Calculated properties

La₂PtGa₃ (space group Imm2) / r2SCAN / calculated density 8.008 g/cm^3 / mean distance to the closest neighbouring atom 2.744 angstrom / cell parameter a 4.174 angstrom / unit-cell edge length b 4.439 angstrom / c 15.27 angstrom / average Ga-site bond length (3 nearest neighbors) 2.505 angstrom
GaSiP (space group R3m) / r2SCAN / calculated density 3.534 g/cm^3 / mean distance to the closest neighbouring atom 2.325 angstrom / cell parameter a 3.839 angstrom / c 28.45 angstrom / average Ga-site bond length (4 nearest neighbors) 2.371 angstrom
PdAuIn (space group Imma) / PBEsol / calculated density 11.39 g/cm^3 / mean distance to the closest neighbouring atom 2.738 angstrom / cell parameter a 5.692 angstrom / unit-cell edge length b 7.270 angstrom / c 5.893 angstrom / average Pd-site bond length (10 nearest neighbors) 2.760 angstrom
In₂GaAlAs₄ (space group Amm2) / r2SCAN / calculated density 5.095 g/cm^3 / mean distance to the closest neighbouring atom 2.515 angstrom / cell parameter a 4.157 angstrom / unit-cell edge length b 8.309 angstrom / c 11.81 angstrom / average As-site bond length (4 nearest neighbors) 2.551 angstrom
Ti₄Pt₄SnSi₃ (space group P4̄3m) / r2SCAN / calculated density 9.249 g/cm^3 / mean distance to the closest neighbouring atom 2.550 angstrom / cell parameter a 5.953 angstrom / average distance from Sn to its 4 nearest neighbors 2.660 angstrom / average distance from Si to its 4 nearest neighbors 2.551 angstrom
ordered Zn₀.₂₅Hg₀.₇₅Te (space group R3m) / r2SCAN / calculated density 7.246 g/cm^3 / mean distance to the closest neighbouring atom 2.770 angstrom / cell parameter a 4.565 angstrom / c 44.85 angstrom / average Hg-site bond length (4 nearest neighbors) 2.827 angstrom
MgPbSn4S6 (space group P2/m) / PBEsol / calculated density 5.368 g/cm^3 / mean distance to the closest neighbouring atom 2.763 angstrom / cell parameter a 7.053 angstrom / unit-cell edge length b 4.025 angstrom / c 9.792 angstrom / lattice angle β of the conventional cell 90.52 deg
WNbRuNi (space group Pmmm) / r2SCAN / calculated density 12.63 g/cm^3 / mean distance to the closest neighbouring atom 2.706 angstrom / cell parameter a 3.795 angstrom / unit-cell edge length b 3.857 angstrom / c 3.920 angstrom / average Nb-site bond length (12 nearest neighbors) 2.728 angstrom
CaLiScIn (space group F4̄3m) / r2SCAN / calculated density 3.470 g/cm^3 / mean distance to the closest neighbouring atom 3.179 angstrom / cell parameter a 7.343 angstrom / average Li-site bond length (8 nearest neighbors) 3.179 angstrom
In₂SiS (space group R3̄m) / r2SCAN / calculated density 5.516 g/cm^3 / mean distance to the closest neighbouring atom 2.778 angstrom / cell parameter a 3.880 angstrom / c 20.07 angstrom / average In-site bond length (6 nearest neighbors) 2.796 angstrom
YBiO₄ (space group C2/c) / r2SCAN / calculated density 7.593 g/cm^3 / mean distance to the closest neighbouring atom 2.090 angstrom / cell parameter a 7.218 angstrom / unit-cell edge length b 11.11 angstrom / c 5.238 angstrom / lattice angle β of the conventional cell 131.1 deg
CsNbS₂ (space group P6̄m2) / r2SCAN / calculated density 5.316 g/cm^3 / mean distance to the closest neighbouring atom 2.746 angstrom / cell parameter a 3.532 angstrom / c 8.385 angstrom / average Cs-site bond length (14 nearest neighbors) 3.555 angstrom